| Compound | Space group | Functional | Remark | Energy of mixing from CsF and KF in the Fm-3m structure [meV/atom] |
|---|---|---|---|---|
| ordered Cs0.25K0.75F | Pm-3m, No. 221 | optB88-vdW | doubtful: it includes the strain energy of another functional's geometry | 62.81 |
| ordered Cs0.5K0.5F | P4/mmm, No. 123 | GGA-PBEsol | - | 50.76 |